First-principles data

BaB₆ (Pm3̄m) / DFT (PBEsol) (remark: without LO-TO splitting) / highest phonon wavenumber at q = 0 (without LO–TO splitting): 1129 cm-1
Al₂TiLa₃O₉ (P4/mmm), ε_biax = +1% in the (001) plane / DFT (PBEsol) / cell parameter a: 3.868 Å / c lattice constant: 11.40 Å / crystal density: 6.452 g/cm^3 / ⟨d_NN⟩: 2.058 Å / shortest Al nearest-neighbour distance: 1.852 Å / longest Al bond length in the first coordination shell: 1.934 Å
AlB2-type CaSi₂ (P6/mmm) / DFT (PBEsol) / electronic density of states near the Fermi level (within about 0.2 eV): 0.513 states/eV per atom
AlInScN₃ (P3m1) / DFT (PBEsol) / formation enthalpy: -1.01 eV atom⁻¹